First-principles data

TaI4 (space group C2/m), (11-2) surface by r2SCAN+rVV10 -> surface energy per unit area 0.2 J/m^2
Y₂HfN₂ (space group Immm) by the Boltzmann equation for a metal (on r2SCAN's electron-phonon coupling, with PBEsol's spin-orbit correction) -> r2SCAN electron mean free path at 300 K, including any spin-orbit correction 4.6 nm, r2SCAN electron-phonon resistivity at 300 K, SOC-corrected where applicable 31.39 micro-ohm cm, electrical resistivity of a square nanowire 8 nm wide at 300 K (r2SCAN, with any SOC correction) 34.1 micro-ohm cm, electron Drude lifetime τ_D at T = 300 K from r2SCAN, with spin–orbit correction if any 8.4 fs, maximum-to-minimum directional resistivity ratio from r2SCAN with any spin-orbit coupling correction 1.54, electrical resistivity due to phonon scattering at 300 K in the direction of highest conductivity (r²SCAN plus any spin-orbit coupling correction) 26.09 micro-ohm cm
PbSnSe₂ (space group R-3m) by r2SCAN+rVV10 -> magnetic moment 0.0 μB per atom
K₂NaAlAs₂ (space group Ibam) by a thermal average over PBEsol's bands (fitted to HSE06's) -> m*_cond (electrons) 0.19 m₀
YPt₂In (space group P6₃/mmc) by r2SCAN -> theoretical density 12.21 g cm⁻³, energy relative to the most stable decomposition products -26 meV per atom, crystal binding energy relative to isolated atoms 5.54 eV per atom, density of states at the Fermi level 0.56 per eV per atom
Ca₂BN (space group P2₁/c), temperature: 300 by HSE06 -> four-phonon scattering fraction for heat-carrying phonons at 300 K (BTE, HSE06) 4.0 %, κ-weighted median phonon MFP (HSE06, BTE, 300 K) 22.5 nm
La2SiO5 (space group P21/c) by r2SCAN0 -> electronic contribution to the dielectric constant 3.32, wavenumber of the lowest optical phonon at the Γ point 86 cm^-1, highest zone-centre vibrational frequency including the LO shift 1058 cm^-1
CuBeGaSe3 (space group I-42d) by HSE06 -> calculated band gap E_g 2.2 eV
Y₂Se₃ (diyttrium triselenide) (space group Fddd) by r2SCAN+rVV10 -> calculated band gap E_g 1.6 eV
Ag₂BeSiS₄ (space group I-4) by HSE06 with spin-orbit coupling where it matters, over all directions -> CBM effective mass 0.27 m₀
CdAsP (space group Pna2₁) by r2SCAN -> calculated band gap E_g 1.5 eV
YAgGa (space group C2/m) by r2SCAN -> elastic shear modulus 43 GPa, Young's modulus of elasticity 111 GPa
half-Heusler TiPtGe (space group F-43m) by r2SCAN+rVV10 -> magnetic moment 0.0 μB per atom
beta1-Mg₃In by r2SCAN -> cell volume per atom 22 Å^3/atom
Rb2AgLuF6 (space group P21/c) by HSE06 -> magnetic moment 0.0 μB per atom
Ag₅Zn₄Al (space group P4/mmm) by r2SCAN -> theoretical density 8.81 g cm⁻³, energy relative to the most stable decomposition products 26 meV per atom, crystal binding energy relative to isolated atoms 2.41 eV per atom, density of states at the Fermi level 0.22 per eV per atom
CaMg₄Sn₂ (space group P4₂/mnm) by Eliashberg theory (on r2SCAN's linear response, with PBEsol's spin-orbit correction) -> ξ_clean 273 nm, λ⟨ω²⟩ (r2SCAN, with any SOC correction) 155 meV², α²F-weighted log-average phonon energy from r2SCAN, including any correction for SOC 11.6 meV
V₅AlC₂ (space group Immm), (013) surface by r2SCAN -> electron work function 3.9 eV
orthorhombic-I ZrO2 (space group Pbca), (110) surface by r2SCAN+rVV10 -> surface energy per unit area 1.8 J/m^2; vs experiment: ZrO2 (monoclinic, P21/c): mean surface energy = 2.9 J/m² (surface enthalpy, hydrated surface, averaged over facets, calorimetry on nanoparticles)
Ca5Au2 (space group C2/c) by r2SCAN+rVV10 -> elastic shear modulus 13 GPa, Young's modulus of elasticity 34 GPa
Ga2AlAsSe3 (space group P1) by r2SCAN -> magnetic moment 0.0 μB per atom
Bi2In2S5 (space group P-3m1) by r2SCAN+rVV10 -> formation energy -0.5 eV per atom
Ga8GeO14 (space group Pmc21), (013) surface by r2SCAN (remark: perhaps lowered by a distortion) -> surface energy per unit area 1.2 J/m^2
CaAlSiO4F (space group C2/c) by r2SCAN -> calculated minimum direct band gap 6.18 eV
PdCrSbO₆ (space group P4₂nm) by r2SCAN+U -> theoretical density 6.47 g cm⁻³, energy relative to the most stable decomposition products 7 meV per atom
Sc4MgIn3 (space group Pmma), (110) surface by r2SCAN -> surface energy per unit area 1.3 J/m^2
ZnBe₂Te₃ (space group Imm2), temperature: 300 by r2SCAN -> lattice contribution to the c-axis thermal conductivity at 300 K from Boltzmann transport theory at the r2SCAN level 19.61 W m⁻¹ K⁻¹
Ac₃Fe₂O₉ (space group P-3m1) by r2SCAN+U -> formation energy -2.7 eV per atom
Ba₃PtSb₂ (space group Pnma) by r2SCAN -> formation energy -1.2 eV per atom
Zr₃SnO₈ (space group P2), temperature: 300 by Boltzmann equation in r2SCAN -> directionally averaged lattice thermal conductivity κ_L at 300 K from the r2SCAN phonon BTE 7.56 W m⁻¹ K⁻¹, r2SCAN phonon thermal conductivity κ_ph in the direction of poorest heat conduction at 300 K 5.57 W m⁻¹ K⁻¹, κ_L,max/κ_L,min at 300 K (r2SCAN, BTE) 1.63, ⟨Γ/ω⟩ (phonon BTE, r2SCAN, 300 K) 1.72 %, relative coherence contribution to the lattice thermal conductivity at 300 K (BTE, r2SCAN) 5.69 %
2H-copper aluminum dioxide, (10-10) surface by r2SCAN -> surface energy per unit area 1.1 J/m^2
kesterite Cu₂ZnSiTe₄, temperature: 300 by r2SCAN -> lattice contribution to the c-axis thermal conductivity at 300 K from Boltzmann transport theory at the r2SCAN level 7.69 W m⁻¹ K⁻¹